Computed values

Calculations on KPt2O4 in P21/m with a learned potential, which relaxed it where DFT didn't yield a V (MLIP-relaxed) of 15.31 Å³/atom, a MLIP formation energy of the MLIP-relaxed structure of -0.872 eV/atom and a ML-predicted energy above hull at the ML-relaxed geometry of 38 meV/atom.

Calculations on NaBrCl2 in C2/m with the learned potential PET-MAD, at its own relaxed structure and not DFT's yield a V (MLIP-relaxed) of 28.42 Å³/atom, a MLIP formation energy of the MLIP-relaxed structure of -1.075 eV/atom and a ML-predicted energy above hull at the ML-relaxed geometry of 17 meV/atom.

Calculations on GdK3Sb2 in I-42d with the learned potential PET-OMATPES, at its own relaxed structure and not DFT's yield a V (MLIP-relaxed) of 40.99 Å³/atom, a MLIP formation energy of the MLIP-relaxed structure of -0.768 eV/atom and a ML-predicted energy above hull at the ML-relaxed geometry of 97 meV/atom.

With the learned potential PET-MAD, at its own relaxed structure and not DFT's, we obtain for NaRuAs in P4/nmm a V (MLIP-relaxed) of 19.22 Å³/atom, a MLIP formation energy of the MLIP-relaxed structure of -0.488 eV/atom and a ML-predicted energy above hull at the ML-relaxed geometry of -58 meV/atom.

Calculations on MnLiKO3 in P-1 with the learned potential PET-OMATPES, at its own relaxed structure and not DFT's yield a V (MLIP-relaxed) of 12.75 Å³/atom, a MLIP formation energy of the MLIP-relaxed structure of -2.031 eV/atom and a ML-predicted energy above hull at the ML-relaxed geometry of 79 meV/atom.

Calculations on Li6C2O7 in C2/m with a learned potential, which relaxed it where DFT didn't yield a V (MLIP-relaxed) of 9.37 Å³/atom, a MLIP formation energy of the MLIP-relaxed structure of -2.060 eV/atom and a ML-predicted energy above hull at the ML-relaxed geometry of 62 meV/atom.

With the learned potential PET-MAD, at its own relaxed structure and not DFT's, we obtain for Zr3Hf6N in C2/m a V (MLIP-relaxed) of 20.84 Å³/atom, a MLIP formation energy of the MLIP-relaxed structure of -0.391 eV/atom and a ML-predicted energy above hull at the ML-relaxed geometry of 37 meV/atom.

Calculations on YO3H3 in Pc with a learned potential, which relaxed it where DFT didn't yield a V (MLIP-relaxed) of 10.33 Å³/atom, a MLIP formation energy of the MLIP-relaxed structure of -2.143 eV/atom and a ML-predicted energy above hull at the ML-relaxed geometry of 50 meV/atom.